When the (0001) surface plane of Au-Zn compound Au2Zn3 (space group P-3m1, No. 164) (10.6 Å slab) is calculated with HSE (remark: doubtful), the near-Fermi-level density of states (DOS, window half-width ≈ 0.2 eV) is 0.281 states/eV per atom.

When the (1 0 0) surface plane of Mg-Ru-Ga compound MgRuGa (space group Amm2, No. 38) (6.3 Å slab) is calculated with DFT-LDA, the near-Fermi-level density of states (DOS, window half-width ≈ 0.2 eV) is 0.859 states/eV per atom.

We ran HISS on the (1 0 0) surface plane of Sc-Zn-Ga compound ScZn2Ga2 (space group I4/mmm, No. 139) (5.9 Å slab) (remark: doubtful) and found that its near-Fermi-level density of states (DOS, window half-width ≈ 0.2 eV) is 0.575 states/eV per atom.

We ran HSE on the (11-20) surface of Ca4La (space group R-3m) (7.6 Å film) and found that its near-Fermi-level density of states (DOS, window half-width ≈ 0.2 eV) is 0.954 states/eV per atom.

When SnTe3 (tin telluride) (space group P4/mmm, No. 123) is calculated with GGA-PBEsol, the near-Fermi-level density of states (DOS, window half-width ≈ 0.2 eV) is 0.482 states/eV per atom.

When the (1 0 0) surface plane of La-Ag-Ga compound La6AgGa (space group I4/mmm, No. 139) (13.3 Å slab) is calculated with GGA-PBEsol, the near-Fermi-level density of states (DOS, window half-width ≈ 0.2 eV) is 1.095 states/eV per atom.

When the (10-10) surface plane of Co-Au-Cu-Sn compound Co2AuCuSn4 (space group P-3m1, No. 164) (7.0 Å slab) is calculated with HSE, the near-Fermi-level density of states (DOS, window half-width ≈ 0.2 eV) is 0.374 states/eV per atom.

We ran vdW-DF-cx on the (100) surface of Pd7Cu5 (space group C2/m) (10.8 Å film) and found that its near-Fermi-level density of states (DOS, window half-width ≈ 0.2 eV) is 1.295 states/eV per atom.

We ran HSE on the (10-11) surface plane of YNi6Ge6 (yttrium nickel germanide) (space group P6/mmm, No. 191) (11.5 Å slab) and found that its near-Fermi-level density of states (DOS, window half-width ≈ 0.2 eV) is 0.356 states/eV per atom.

When the (0 1 0) surface plane of PdNiGe2 (palladium nickel germanide) (space group P2_1/m, No. 11) (5.3 Å slab) is calculated with r²SCAN, the near-Fermi-level density of states (DOS, window half-width ≈ 0.2 eV) is 0.398 states/eV per atom.

When ZrSnS2Te2 (space group Pm, No. 6) is calculated with DFT-LDA, the near-Fermi-level density of states (DOS, window half-width ≈ 0.2 eV) is 0.277 states/eV per atom.

When the (11-20) surface plane of Fe-Ni compound Fe3Ni5 (space group R3m, No. 160) (6.2 Å slab) is calculated with N12, the near-Fermi-level density of states (DOS, window half-width ≈ 0.2 eV) is 1.277 states/eV per atom, the spin polarisation near the Fermi level is -71.52 % and the maximum atom-resolved spin moment is 2.804 μB.